Simulation summary

Compound, Case, Functional, Remark, Result
clean m-ZrO2(-111), "Cl atom (bonded to 2 Zr of the surface) of the adsorbed product of the step HfCl4 → HfCl3* + Cl*, θ = 0.75 nm⁻²", PBEsol ΔSCF on r2SCAN+rVV10 geometries, not checked against measurements; the product may have lower forms, Cl 2p3/2 binding energy shift relative to Cl bonded to Hf in gas-phase HfCl4 -2.90 eV
bare Mo(110) surface, "Cl atom (bonded to 3 Mo of the surface; one of 3 alike) of the adsorbed product of the step MoCl3* → MoCl2* + Cl* (earlier: MoCl5 dissociates at its bond to Cl, then the fragment gives Cl to the face), θ = 0.89 nm⁻²", RPBE ΔSCF on r2SCAN+rVV10 geometries, not checked against measurements; the product may have lower forms, Cl 2p3/2 XPS chemical shift referenced to Cl bonded to H in the free HCl molecule after addition of the adsorbate-free surface's work function -3.58 eV